Simulation summary

TaPd6Al in P4/mmm, neutral Ta-on-Al antisite, 32-atom cell by DFT (LDA) => density of states within about 0.4 eV of the Fermi level 0.550 states/eV per atom
ZrV7C4S4 in Cmc2_1, #36, far pair by OFR2 => density of states within about 0.4 eV of the Fermi level 0.689 states/eV per atom
Ge3Bi12Si2Te19 in Cm, #8, close pair by r²SCAN+rVV10 => shortest distance between the two Si atoms 2.372 Å
TlFeS2 in C2/m, #12 by DFT-r2SCAN (remark: not the ground state; doubtful: the cells may be in different spin or electronic states, so their differences needn't come from the stated change) => density of states within about 0.4 eV of the Fermi level 0.687 states/eV per atom